DFT results

According to PET-OMat-S (machine-learned potential), Si-site Mg (MgSi) (site 6 of 8) in SnSi2 in P3m1 (1 of 32 replaced) has a substitution energy E_sub of 1.04 eV.

At the DFT-PBEsol level, Se-site I (ISe) in MnSe in R-3m (1 of 14 replaced) shows a calculated largest energy gap near the Fermi level of 0.478 eV and a calculated energy gap between occupied and unoccupied states of 0.000 eV. Experiment gives undoped MnSe (NaCl type, Fm-3m) a band gap of 2.5 eV.

According to DFT-PBEsol, ordered Hf0.5Zr0.5WN2O2 in Cm has a crystal density of 7.618 g/cm3, a mean nearest-neighbour distance of 1.936 angstrom, a length of lattice vector a of 13.12 angstrom, a b-axis lattice constant of 3.896 angstrom, a c lattice constant of 6.757 angstrom and an angle between the a and c axes of the conventional cell of 107.1 degrees.

According to r²SCAN+D4, an atomically thin sheet of AlSe in C2/m (thickness of 4 layers) has an ionization potential of 5.11 eV.

According to DFT-PBE, an ordered AlAs0.5Sb0.5(11-20) slab in R3m (6.3-Å-thick slab) has a surface energy of 0.61 J/m^2.

According to SevenNet-0 (machine-learned potential), CaTe2 in Pa-3 has an E_f of -1.03 eV/atom.

At the RPBE level, an ordered In0.5Ga0.5As(11-20) slab in P3m1 (8.4-Å-thick slab) shows an electron affinity (EA) of 3.86 eV.

According to r²SCAN+rVV10, the (010) surface of FeB4 in Pnnm (10.5 Å film) (remark: doubtful: it includes the strain energy of another functional's geometry) has a surface energy of 4.01 J/m^2.